1. LiLa2AuO2Te2 in P-4m2: DFT (r2SCAN) formation energy -2.28 eV atom⁻¹
2. CrCuTe4 in P2/m: PET-OMat-S (machine-learned potential) formation energy -0.12 eV atom⁻¹